Simulation summary

Q: What does r²SCAN give for GaB3As3Sb (P3m1, no. 156)?
A: The atomic volume is 17 Å3/atom.